With r2SCAN, we obtain for CoNbSi (space group P-62m) a shear modulus of 123 GPa and a Young's modulus of 311 GPa.
Calculations on Cu4Ni2Sn5 (space group C2/c) with LDA yield a shear modulus of 54 GPa and a Young's modulus of 141 GPa.
Calculations on O24RuTi11 (space group C222) with r2SCAN+U yield a shear modulus of 62 GPa and a Young's modulus of 169 GPa.
Calculations on Mo3S14Ta4 (space group R3) with r2SCAN yield a shear modulus of 28 GPa and a Young's modulus of 68 GPa.
With r2SCAN, we obtain for MnCo2Ir7 (space group Pm) a shear modulus of 175 GPa and a Young's modulus of 439 GPa.
With r2SCAN+U, we obtain for MnTi3O8 (space group Cmmm) a shear modulus of 121 GPa and a Young's modulus of 311 GPa.
Calculations on Cl38FHK8Sn8Sr8 (space group P1) with r2SCAN+rVV10 yield a shear modulus of 13 GPa and a Young's modulus of 35 GPa.
With r2SCAN, we obtain for ordered Hf0.5Zr0.5O2 (space group P-4m2) a shear modulus of 63 GPa and a Young's modulus of 172 GPa.
Calculations on Cs4O12Zr5 (space group R-3m) with r2SCAN+rVV10 yield a shear modulus of 35 GPa and a Young's modulus of 90 GPa.
With r2SCAN, we obtain for In4Ga2O9 (space group Cmcm) a shear modulus of 73 GPa and a Young's modulus of 194 GPa.
Calculations on AlCuHg2Te4 (space group I-4) with r2SCAN+rVV10 yield a shear modulus of 19 GPa and a Young's modulus of 51 GPa.
Calculations on Ni3Si2 (space group Pnma) with PBEsol yield a shear modulus of 85 GPa and a Young's modulus of 223 GPa. Experimentally, Ni3Si2 (Cmc21) has a Young's modulus of 166.77 GPa.
Calculations on CCaO4Pa2 (space group R-3m) with r2SCAN yield a shear modulus of 71 GPa and a Young's modulus of 184 GPa.
With r2SCAN+rVV10, we obtain for MgTe (space group P63/mmc) a shear modulus of 30 GPa and a Young's modulus of 75 GPa.
With r2SCAN, we obtain for La3YS6 (space group C2/m) a shear modulus of 24 GPa and a Young's modulus of 60 GPa.
Calculations on Ba3O7Sn2 (space group I4/mmm) with r2SCAN+rVV10 yield a shear modulus of 70 GPa and a Young's modulus of 178 GPa.
With r2SCAN, we obtain for Ga5N7ZnZr (space group P21) a shear modulus of 87 GPa and a Young's modulus of 224 GPa.
With r2SCAN+U, we obtain for NiAl2O4 (space group Imma) a shear modulus of 82 GPa and a Young's modulus of 218 GPa.
Calculations on CaHfMnO4 (space group Pmc21) with r2SCAN+U yield a shear modulus of 69 GPa and a Young's modulus of 179 GPa.
With r2SCAN, we obtain for GaInTa4Te4 (space group C2/m) a shear modulus of 17 GPa and a Young's modulus of 42 GPa.
Calculations on AsGaPd5 (space group P4/mmm) with r2SCAN yield a shear modulus of 65 GPa and a Young's modulus of 173 GPa.
Calculations on Rb4NaVWO4F8 (space group Cm) with r2SCAN+rVV10 yield a shear modulus of 11 GPa and a Young's modulus of 30 GPa.
With r2SCAN, we obtain for In3S6Y (space group P21/m) a shear modulus of 31 GPa and a Young's modulus of 81 GPa.
With r2SCAN+U, we obtain for Mo31SiO47N (space group P1) a shear modulus of 62 GPa and a Young's modulus of 169 GPa.